We ran HSE06 on Al4NiGe (P4/mmm, no. 123) and found that its K0 is 97 GPa. When Ru3Sb2 (P-3m1, no. 164) is calculated with MACE-MPA-0 (machine-learned potential), the enthalpy of formation is 0.14 eV per atom. We ran r2SCAN on ordered Hf0.5Ti0.5Ni2 (F-43m, no. 216) and found that its cell length a is 6.758 Å, its ρ_calc is 9.925 g cm⁻³, its mean nearest-neighbour (NN) spacing is 2.520 Å and its mean Ni–neighbor distance (6 nearest neighbors) is 2.389 Å. When PbZnAg2Te4 (I-42m, no. 121) is calculated with r2SCAN (remark: without LO-TO splitting), the top zone-centre optical mode is 177 1/cm.